Simulation summary

Q: What does WC give for a neutral Si-on-Pd antisite in PtPdSi [I-4m2] (24-atom cell)?
A: The density of states within about 0.4 eV of the Fermi level is 0.428 states/eV per atom.

Task: estimate the r²SCAN result for a H_i^{0} center in Al7Mo [Pm-3] (cell size N_atoms = 32).
Answer: density of states within about 0.4 eV of the Fermi level 0.256 states/eV per atom

Task: estimate the WC result for a Si_P center in a sheet of Fe2PCl (doped with 25% silicon).
Answer: density of states within about 0.4 eV of the Fermi level 0.737 states/eV per atom and spin polarisation near the Fermi level -16.32 %

Task: estimate the PBEsol result for HfW3O8 [Pmmm].
Answer: density of states within about 0.4 eV of the Fermi level 0.453 states/eV per atom

Q: What does PBE give for a Sc_Ta center (next to 8 Ta) in ordered Ta0.875Nb0.125 [Im-3m] (substituted fraction x = 1/28)?
A: The density of states within about 0.4 eV of the Fermi level is 1.339 states/eV per atom.

Q: What does LDA give for molybdenum?
A: The density of states within about 0.4 eV of the Fermi level is 0.608 states/eV per atom.

Task: estimate the PBEsol result for Ge substituting for Ga in Hf5Ga3 [P63/mcm] (16.7% Ge).
Answer: density of states within about 0.4 eV of the Fermi level 0.634 states/eV per atom

Task: estimate the PBEsol result for niobium monoxide [Pm-3m].
Answer: density of states within about 0.4 eV of the Fermi level 0.396 states/eV per atom